Computed values

At the RPBE//rev-vdW-DF2 level, the Langmuir–Hinshelwood step H2* + Br* → HBr* + H* on the (321) surface of Mo precovered with 7.2 Br per nm² (1.11 nm² surface supercell) (remark: the barrier may be too high, as the path starts above the reactants' lowest state; the layer rearranges into a higher form than its reference, and a lower one may exist; only an estimate, as no saddle converged) shows a reaction barrier referenced to the separately adsorbed reactants of 2.64 eV and an activation energy of the reverse reaction from the separately adsorbed products of 1.93 eV. At the r2SCAN+rVV10//rev-vdW-DF2 level, the reaction Ru(cymene)(chd)* + O* → Ru(chd)* + cyclo[C(CH(CH3)2)CHCHC(CH3)(O)CHCH]* on Ru(10-11) (chd: 1,3-cyclohexadiene, cymene: p-cymene) (remark: the same calculation in rev-vdW-DF2 missed its lab check; the path may rise further; only an estimate, as no saddle converged) shows a reaction barrier referenced to the separately adsorbed reactants of 1.72 eV. At the optB88-vdW//rev-vdW-DF2 level, the reaction Al(CH3CH(CH2)CH3)3Cl* + ZrCl3* → Al(CH3CH(CH2)CH3)2Cl* + Zr(CH3CH(CH2)CH3)Cl3* on Al-terminated D023-ZrAl3(110) (remark: the same calculation in rev-vdW-DF2 missed its lab check) shows a reaction barrier referenced to the separately adsorbed reactants of 0.64 eV. According to optB88-vdW//rev-vdW-DF2, the reaction Rh(acac)(cod)* + O* → Rh(cyclo[CCH2CH2CHCHCH2CH2CH])(acac)* + OH* on Rh(100) (acac: acetylacetonate, cod: 1,5-cyclooctadiene) (remark: the same calculation in rev-vdW-DF2 missed its lab check) has a reaction barrier referenced to the separately adsorbed reactants of 0.51 eV. At the optB88-vdW//rev-vdW-DF2 level, the step from cyclo[CCCHCH(O)CHCH]* and O* (initial state) to cyclo[CCCHCCH(O)CH]* and OH* (final state) on the Ir(100) facet (remark: the same calculation in rev-vdW-DF2 missed its lab check) shows a reaction barrier referenced to the separately adsorbed reactants of 1.53 eV.